AsBePSi [Pmm2, no. 25] by r2SCAN => calculated density 3.35 g/cc, formation energy ΔE$_{cp}$ relative to the most competing phases 17 meV atom⁻¹, cohesive energy 4.04 eV per atom
CaNi$_{2}$O$_{4}$ [Pnma, no. 62] by r2SCAN => calculated density 5.41 g/cc, formation energy ΔE$_{cp}$ relative to the most competing phases -9 meV atom⁻¹, cohesive energy 4.98 eV per atom, density of states at the Fermi level 0.28 per eV per atom
Au$_{3}$Cu$_{3}$Nb$_{2}$Te$_{8}$ [R3m, no. 160] by r2SCAN => calculated density 7.20 g/cc, formation energy ΔE$_{cp}$ relative to the most competing phases 1 meV atom⁻¹, cohesive energy 3.64 eV per atom
ReW [P4$_{2}$/mmc, no. 131] by r2SCAN => calculated density 19.89 g/cc, cohesive energy 7.69 eV per atom, density of states at the Fermi level 0.844 per eV per atom
CuIrLiRhSn$_{2}$Zr$_{2}$ [P3m1, no. 156] by r2SCAN+rVV10 => calculated density 9.29 g/cc, formation energy ΔE$_{cp}$ relative to the most competing phases 177 meV atom⁻¹, cohesive energy 5.33 eV per atom, density of states at the Fermi level 0.48 per eV per atom
Lu7ThV5Re2OsB32 [Pm] by HSE06 => calculated density 9.12 g/cc, formation energy ΔE$_{cp}$ relative to the most competing phases 6 meV atom⁻¹
CMoNTa [P3m1, no. 156] by r2SCAN => calculated density 11.85 g/cc, cohesive energy 7.18 eV per atom, density of states at the Fermi level 0.111 per eV per atom
B$_{5}$BeTi$_{3}$ [P$\bar{6}$2m, no. 189] by r2SCAN => calculated density 4.30 g/cc, formation energy ΔE$_{cp}$ relative to the most competing phases 18 meV atom⁻¹, cohesive energy 6.36 eV per atom, density of states at the Fermi level 0.20 per eV per atom